crystal & system & functional & remark & result \\
\hline
reaction Al(C2H5)(MeCp)* → Al(C2H5)* + (MeCp)* on Al-terminated D023-ZrAl3(110) & - & harmonic transition-state theory on RPBE//rev-vdW-DF2 & no saddle, as the path falls straight to the products & common logarithm of the rate constant of the back reaction in s⁻¹ per site, at 300 °C and unit coverages 7.9 \\
reaction Al(C2H5)2(Cp)* → Al(C2H5)2* + (Cp)* on Al-terminated NiAl(100) & - & harmonic transition-state theory on r²SCAN+rVV10//rev-vdW-DF2 & the same calculation in rev-vdW-DF2 missed its lab check on barriers; no saddle was found on the path & common logarithm of the rate constant of the back reaction in s⁻¹ per site, at 300 °C and unit coverages 5.7; log10 γ at 300 °C, γ = reaction probability per gas-surface collision 0.0 \\
the reaction Si2H6* → SiH3SiH2* + H* on Rh(111) precovered with 2.5 Me-amd per nm² & 1.57 nm² cell, Me-amd: N,N'-dimethylacetamidinate & harmonic transition-state theory on optB88-vdW//rev-vdW-DF2 & the same calculation in rev-vdW-DF2 missed its lab check on clean surfaces' barriers; an adsorbate has partly split; the saddle has no imaginary mode on a rigid slab; the saddle is mainly another motion than the bond's breaking; further bonds break past the saddle & common logarithm of the rate constant of the back reaction in s⁻¹ per site, at 300 °C and unit coverages -21.3 \\
the reaction CH3OH* → CH3O* + H* on Ru(10-15) precovered with 2.4 Me-amd per nm² & 1.69 nm² cell, Me-amd: N,N'-dimethylacetamidinate & harmonic transition-state theory on RPBE//rev-vdW-DF2 & - & common logarithm of the rate constant of the back reaction in s⁻¹ per site, at 300 °C and unit coverages 8.8 \\
the reaction SiH2I2* → SiHI2* + H* on Ni/Si-terminated NiSi(111) precovered with 6.9 Cl per nm² & 1.16 nm² cell & harmonic transition-state theory on RPBE//rev-vdW-DF2 & the layer rearranges into a higher form than its reference, and a lower one may exist & common logarithm of the rate constant of the back reaction in s⁻¹ per site, at 300 °C and unit coverages 8.9 \\
elementary step NH₃* → NH₂* + H* on Mo(321) precovered with 2.4 cyclopentadienyl groups per nm² & 1.67 nm² cell & harmonic transition-state theory on RPBE//rev-vdW-DF2 & the layer rearranges into a lower form than its reference; the layer has a lower arrangement that the search missed & common logarithm of the rate constant of the back reaction in s⁻¹ per site, at 300 °C and unit coverages -5.4 \\
elementary step Ir(CH₂CHCH)* → CH₂CHCH* + Ir* on an Si-terminated IrSi(011) slab (lattice setting b < a < c) carrying 15.3 preadsorbed Si per nm² & 1.57 nm² cell & harmonic transition-state theory on rev-vdW-DF2 & this method missed its lab check on clean surfaces' barriers; the surface itself rearranges; an adsorbed state may be short-lived; the layer is metastable; the barrier may be too low, as DFT didn't follow the whole path; may be too fast, as any rise to the separated fragments isn't counted & common logarithm of the rate constant of the back reaction in s⁻¹ per site, at 300 °C and unit coverages 3.8 \\
reaction Cu(C2H5)* + H* → Cu* + C2H6* on Al/Cu-terminated η2-CuAl(001) (axes b < c < a) & - & harmonic transition-state theory on rev-vdW-DF2 & this method missed its lab check on barriers & common logarithm of the rate constant of the back reaction in s⁻¹ per site, at 300 °C and unit coverages 4.2 \\
the reaction CoCl2* → CoCl* + Cl* on Si-terminated CoSi2(111) precovered with 5.4 Co per nm² & 1.12 nm² cell & harmonic transition-state theory on r²SCAN+rVV10//rev-vdW-DF2 & the same calculation in rev-vdW-DF2 missed its lab check on clean surfaces' barriers; may include the slab's own magnetism & common logarithm of the rate constant of the back reaction in s⁻¹ per site, at 300 °C and unit coverages 10.6 \\
the reaction Ir(MeCp)(chd)* + H* → Ir(chd)* + MeCpH* on Ir(100) & MeCpH: 1-methylcyclopentadiene, chd: 1,3-cyclohexadiene & harmonic transition-state theory on RPBE//rev-vdW-DF2 & the saddle is only one stage's, and another may be higher; the barrier may be far too high, as the path may not begin at the reactant's lowest pose; DFT didn't follow the whole path & common logarithm of the rate constant of the back reaction in s⁻¹ per site, at 300 °C and unit coverages -3.5 \\
chlorine transfer to the surface (SiH₃Cl* → SiH₃* + Cl*) on tetragonal WSi₂(112) with Si termination and an initial Si adatom density of 14.5 nm⁻² & 1.24 nm² cell & harmonic transition-state theory on rev-vdW-DF2 & this method missed its lab check on clean surfaces' barriers; the surface itself rearranges; the search may have missed a lower arrangement of the layer & common logarithm of the rate constant of the back reaction in s⁻¹ per site, at 300 °C and unit coverages -4.1 \\
reaction SiCl* → Cl* + Si* on Si-terminated NbSi2(10-12) precovered with 3.9 N per nm² & 1.53 nm² cell & harmonic transition-state theory on rev-vdW-DF2 & this method missed its lab check on clean surfaces' barriers; the surface itself rearranges; the layer rearranges into a lower form than its reference; the layer has a lower arrangement that the search missed; the search may have missed a lower arrangement of the layer & common logarithm of the rate constant of the back reaction in s⁻¹ per site, at 300 °C and unit coverages 9.2 \\
reaction SiH4* + Cl* → SiH3* + HCl* on Ni-terminated δ-Ni2Si(100) (axes b < a < c) precovered with 5.7 Cl per nm² & 1.05 nm² cell & harmonic transition-state theory on rev-vdW-DF2 & this method missed its lab check on clean surfaces' barriers; an adsorbed state may be short-lived; the barrier may be too high, as the path starts above the reactants' lowest state & common logarithm of the rate constant of the back reaction in s⁻¹ per site, at 300 °C and unit coverages 2.9 \\
reaction Cu(cyclo[CH2CH2CHCHCH2CHCHCH])(hfac)* → Cu(hfac)* + cyclo[CH2CH2CHCHCH2CHCHCH]* on Al/Cu-terminated θ-CuAl2(101) & hfac: hexafluoroacetylacetonate & harmonic transition-state theory on r²SCAN+rVV10//rev-vdW-DF2 & the same calculation in rev-vdW-DF2 missed its lab check on barriers & common logarithm of the rate constant of the back reaction in s⁻¹ per site, at 300 °C and unit coverages 5.1 \\
elementary step H₂* → 2 H* on the Al-terminated (110) surface of Al₃Ta bearing 10.0 preadsorbed C per nm² & 1.4 nm² cell & harmonic transition-state theory on rev-vdW-DF2 & this method missed its lab check on clean surfaces' barriers; the surface itself rearranges; the layer rearranges into a lower form than its reference; counts from the reactant's rearranged layer; may include a further rebuilding of the surface; the products may have a lower form, or attract; a lower path may have been missed & common logarithm of the rate constant of the back reaction in s⁻¹ per site, at 300 °C and unit coverages 3.6 \\
decomposition of SiH₂Cl₂* into SiH₂Cl* and Cl* over Si-terminated C54 TiSi₂(111) with CH₃CH(CH₃)O preadsorbed at 4.4 × 10¹⁴ cm⁻² & 1.36 nm² cell & harmonic transition-state theory on rev-vdW-DF2 & this method missed its lab check on clean surfaces' barriers; the surface itself rearranges; the layer rearranges into a higher form than its reference, and a lower one may exist; the layer has a lower arrangement that the search missed; counts from the reactant's rearranged layer; the top may be too high, as its layer is in a higher form than the reactant's; the search may have missed a lower arrangement of the layer; getting through the layer probably has a higher barrier & common logarithm of the rate constant of the back reaction in s⁻¹ per site, at 300 °C and unit coverages 5.6 \\
surface reaction PtF₆* + Zn* ⟶ PtF₅* + ZnF* on the Pt(111) slab & - & harmonic transition-state theory on optB88-vdW//rev-vdW-DF2 & the same calculation in rev-vdW-DF2 missed its lab check on barriers; a lower minimum than the products' lies just after the saddle; no saddle was found on the path & common logarithm of the rate constant of the back reaction in s⁻¹ per site, at 300 °C and unit coverages -0.9 \\
Al(CH₃)₂Cl* → Al(CH₃)₂* + Cl* on Co(0001) & - & harmonic transition-state theory on optB88-vdW//rev-vdW-DF2 & the same calculation in rev-vdW-DF2 missed its lab check on barriers; it probably has a faster way to split; only an estimate, as no saddle converged; a reactant or product has no intact minimum; further bonds break past the saddle & common logarithm of the rate constant of the back reaction in s⁻¹ per site, at 300 °C and unit coverages 1.3 \\
reaction HI* → H* + I* on Al/Rh-terminated RhAl(110) precovered with 4.9 I per nm² & 1.01 nm² cell & harmonic transition-state theory on r²SCAN+rVV10//rev-vdW-DF2 & the same calculation in rev-vdW-DF2 missed its lab check on clean surfaces' barriers; a lower path, on which other bonds change too, may exist & common logarithm of the rate constant of the back reaction in s⁻¹ per site, at 300 °C and unit coverages -0.3; log10(reaction probability per collision from the gas) at 300 °C, site blocking by the layer ignored -2.4 \\
CH₂N* → HCN* + H* on Ru/Si-terminated CsCl-type RuSi(110) with 14.4 Si/nm² preadsorbed & 0.97 nm² cell & harmonic transition-state theory on rev-vdW-DF2 & this method missed its lab check on clean surfaces' barriers; the surface itself rearranges & common logarithm of the rate constant of the back reaction in s⁻¹ per site, at 300 °C and unit coverages 3.7 \\
bond-breaking step that turns adsorbed Hf(NH₃)Cl into adsorbed Hf(NH₃) plus chlorine adatom on Hf/N-terminated HfN(100) & - & harmonic transition-state theory on optB88-vdW//rev-vdW-DF2 & the same calculation in rev-vdW-DF2 missed its lab check on barriers; a lower minimum than the products' lies just after the saddle & common logarithm of the rate constant of the back reaction in s⁻¹ per site, at 300 °C and unit coverages 11.3 \\
reaction SiH2Cl2* → SiHCl2* + H* on Si-terminated PtSi(011) (axes b < a < c) precovered with 3.8 CH2CHCH2 per nm² & 1.58 nm² cell & harmonic transition-state theory on RPBE//rev-vdW-DF2 & - & common logarithm of the rate constant of the back reaction in s⁻¹ per site, at 300 °C and unit coverages -3.8; log10(reaction probability per collision from the gas) at 300 °C, site blocking by the layer ignored -18.3 \\
bond-breaking step that turns adsorbed CH₂CH into adsorbed C₂H₂ plus hydrogen adatom on Si/Ti-terminated Ti₅Si₃(0001) & - & harmonic transition-state theory on optB88-vdW//rev-vdW-DF2 & the same calculation in rev-vdW-DF2 missed its lab check on barriers; the program warned about an electronic state; no saddle, as the path falls straight to the products & common logarithm of the rate constant of the back reaction in s⁻¹ per site, at 300 °C and unit coverages -3.7 \\
formation of SiHCl₂* and Cl* from SiHCl₃* on the Co/Si-terminated CoSi(100) slab with Co preadsorbed at an areal density of 20.5 nm⁻² & 1.17 nm² cell & harmonic transition-state theory on optB88-vdW//rev-vdW-DF2 & the same calculation in rev-vdW-DF2 missed its lab check on clean surfaces' barriers; an adsorbed state may be short-lived; further bonds break past the saddle & common logarithm of the rate constant of the back reaction in s⁻¹ per site, at 300 °C and unit coverages -9.2 \\
reaction SiH4* → SiH3* + H* on Si-terminated MnP-type RhSi(011) (axes b < a < c) precovered with 4.4 PF3 per nm² & 1.58 nm² cell & harmonic transition-state theory on optB88-vdW//rev-vdW-DF2 & the same calculation in rev-vdW-DF2 missed its lab check on clean surfaces' barriers; no saddle was found on the path & common logarithm of the rate constant of the back reaction in s⁻¹ per site, at 300 °C and unit coverages 10.8 \\
the reaction Ni(cyclo[C(CHCH3)CHCHCHCH])* → Ni* + cyclo[C(CHCH3)CHCHCHCH]* on Al-terminated Ni2Al3(10-11) & - & harmonic transition-state theory on RPBE//rev-vdW-DF2 & the surface itself rearranges; a lower minimum than the products' lies just after the saddle & common logarithm of the rate constant of the back reaction in s⁻¹ per site, at 300 °C and unit coverages 5.5 \\
reaction Al(CH3)3* → Al(CH3)2* + CH3* on Al-terminated RuAl(100) precovered with 1.9 tmm per nm² & 1.07 nm² cell, tmm: trimethylenemethane & harmonic transition-state theory on optB88-vdW//rev-vdW-DF2 & the same calculation in rev-vdW-DF2 missed its lab check on clean surfaces' barriers & common logarithm of the rate constant of the back reaction in s⁻¹ per site, at 300 °C and unit coverages 5.1 \\
Si₃H₈(ads) → SiH₃SiH₂SiH₂(ads) + H(ads) on Si-terminated TaSi₂(101̄2), N(CH₃)₂-precovered at 3.9 nm⁻² & 1.53 nm² cell & harmonic transition-state theory on rev-vdW-DF2 & this method missed its lab check on clean surfaces' barriers; the surface itself rearranges; the layer rearranges into a higher form than its reference, and a lower one may exist; an adsorbed state may be short-lived & common logarithm of the rate constant of the back reaction in s⁻¹ per site, at 300 °C and unit coverages 6.0 \\
Ti(CH₃)Cl₃* + Al* → Ti(CH₃)Cl₂* + AlCl* on Al-terminated Al₃Ti(110) & - & harmonic transition-state theory on r²SCAN+rVV10//rev-vdW-DF2 & the same calculation in rev-vdW-DF2 missed its lab check on barriers; may include the slab's own magnetism & common logarithm of the rate constant of the back reaction in s⁻¹ per site, at 300 °C and unit coverages 4.5 \\
the reaction AlH(CH3)2* → AlH(CH3)* + CH3* on Al/Sc-terminated Al3Sc(111) precovered with 4.3 N(CH3)2 per nm² & 1.16 nm² cell & harmonic transition-state theory on rev-vdW-DF2 & this method missed its lab check on clean surfaces' barriers; the layer rearranges into a higher form than its reference, and a lower one may exist; the barrier may be far too high, as the path may not begin at the reactant's lowest pose; the surface itself rearranges & common logarithm of the rate constant of the back reaction in s⁻¹ per site, at 300 °C and unit coverages 0.1 \\